Formula  Symmetry  System  Theory  Remark  Result
4H polytype of SiC containing 10^19 Al dopant atoms/cm³ after 1800 °C growth in a 10^−1 bar hydrogen ambient with anion share 0.5 followed by annealing at 1200 °C  -  -  Ours   (r²SCAN)  hydrogen from H2 or its compound with the anion, whichever gives it the lower chemical potential  log10 hole carrier concentration (cm-3) 18.25; E_A − E_V 0.160 eV; decimal logarithm of the compensation charge density in cm⁻³ 13.34; solute supersaturation Δμ -0.957 eV
Ni Σ5(100) twist with two B  -  -  DFT (PBE)  -  work of separation per unit area 4.12 J/m²; GB segregation energy -1.52 eV per solute; embrittling potency ΔE_emb -0.689 eV per solute; ΔE_seg of the most weakly bound solute -1.30 eV
BaLa2PdO5  P4/mbm  -  DFT (r2SCAN)  -  theoretical density 7.09 g/cm^3; E_compound − E_competing phases -27 meV/atom; E_coh per atom 6.03 eV atom⁻¹
BaSbO2Cl  Cmcm  -  DFT (r2SCAN)  -  theoretical density 5.15 g/cm^3; E_compound − E_competing phases -49 meV/atom; E_coh per atom 4.64 eV atom⁻¹
Mo4As  P4/nmm  -  DFT (r2SCAN)  -  magnetic moment 0.0 μ_B/atom
tetragonal LaOCl  P4/nmm  -  DD-r²SCANH with spin-orbit coupling  -  lowest direct band-to-band transition energy minus band gap in DD-r2SCANH 0.00 eV
BaPt2  Fd-3m  -  DFT (r2SCAN)  -  formation energy -0.9 eV atom⁻¹
LaCuBi2  I4/mmm  -  DFT (r2SCAN)  -  theoretical density 9.57 g/cm^3; E_compound − E_competing phases 33 meV/atom; E_coh per atom 3.72 eV atom⁻¹; density of states at the Fermi level 0.27 per eV per atom
Tl2Cu2GeS4  C2  -  HSE06+D3  -  magnetic moment 0.0 μ_B/atom
ZrNF  Pnma  -  hybrid DFT (HSE06)  -  calculated smallest direct band-gap energy E_g,dir 4.74 eV
Tl2CdCl4  P2_1/m  -  r²SCAN+rVV10  -  formation energy -1.3 eV atom⁻¹
LaZrBi  I4/mmm  (001)-oriented surface  r²SCAN+rVV10  -  workfunction 2.5 eV